DFT results

| Compound | Space group | Case | Method | Remark | Result | experiment |
|---|---|---|---|---|---|---|
| NiGaLa2O6 | R-3 | - | r2SCAN meta-GGA | - | density 7.209 g/cm³; mean distance to the nearest neighbour 2.051 Å; lattice constant a 5.507 Å; lattice constant c 13.21 Å; mean distance from the Ga site to its 6 nearest neighbours 1.967 Å | - |
| NbSr2AlO6 | P4/mmm | P4/mmm ordering, 67% unlike pairs | r2SCAN meta-GGA | - | density 5.444 g/cm³; mean distance to the nearest neighbour 2.100 Å; lattice constant a 5.482 Å; lattice constant c 3.970 Å | - |
| α-cristobalite germanium dioxide | P4_12_12 | - | DFT (PBEsol) | - | density 3.899 g/cm³; mean distance to the nearest neighbour 1.753 Å; lattice constant a 4.981 Å; mean distance from the Ge site to its 4 nearest neighbours 1.754 Å | a = 4.99, c = 7.06 Å (α-cristobalite type); GeO2 (phase not stated): density 4.228 g/cm³ (298 K) |
| Sn2GeTe6 | R-3 | - | r²SCAN+rVV10 | - | density 6.702 g/cm³; mean distance to the nearest neighbour 2.950 Å; lattice constant a 7.380 Å; lattice constant c 16.95 Å; mean distance from the Te site to its 3 nearest neighbours 2.989 Å | - |
| SnAg | P6_3/mmc | - | r2SCAN meta-GGA | - | density 8.131 g/cm³; mean distance to the nearest neighbour 2.838 Å; lattice constant a 4.377 Å; lattice constant c 5.578 Å; shortest distance from Sn to another atom 2.886 Å | - |
| NiMnCoFe | P2/m | - | DFT (PBEsol) | not the ground state | density 9.158 g/cm³; mean distance to the nearest neighbour 2.438 Å; lattice constant a 4.247 Å; lattice constant b 2.438 Å; lattice constant c 4.249 Å; β of the conventional cell 109.7 ° | - |
| MoIrCu2Al2 | Fmm2 | - | r2SCAN meta-GGA | - | density 9.402 g/cm³; mean distance to the nearest neighbour 2.412 Å; lattice constant a 4.702 Å; lattice constant b 9.106 Å; lattice constant c 7.742 Å; mean distance from the Mo site to its 13 nearest neighbours 2.801 Å | - |
| Ga5CoLa3 | P-62m | - | r2SCAN meta-GGA | - | density 6.945 g/cm³; mean distance to the nearest neighbour 2.782 Å; lattice constant a 7.129 Å; lattice constant c 4.478 Å; mean distance from the Co site to its 9 nearest neighbours 2.762 Å | - |
| SnSTe | P2/m | - | r²SCAN+rVV10 | - | density 5.493 g/cm³; mean distance to the nearest neighbour 2.709 Å; lattice constant a 6.483 Å; lattice constant b 3.895 Å; lattice constant c 6.685 Å; β of the conventional cell 94.32 ° | - |
| Zr2NbReS8 | Imm2 | - | r²SCAN+D3(BJ) | - | density 4.904 g/cm³; mean distance to the nearest neighbour 2.462 Å; lattice constant a 3.374 Å; lattice constant b 24.62 Å; lattice constant c 5.853 Å; mean distance from the Re site to its 6 nearest neighbours 2.429 Å | - |
| Al4NPSb2 | R3m | - | r2SCAN meta-GGA | - | density 3.741 g/cm³; mean distance to the nearest neighbour 2.301 Å; lattice constant a 3.936 Å; lattice constant c 39.34 Å; mean distance from the Al site to its first shell of neighbours 2.428 Å | - |
| InPS3 | Immm | - | HSE06 hybrid DFT | - | density 3.095 g/cm³; mean distance to the nearest neighbour 2.260 Å; lattice constant a 7.148 Å; lattice constant b 8.102 Å; lattice constant c 8.966 Å; mean distance from the In site to its 13 nearest neighbours 3.588 Å | - |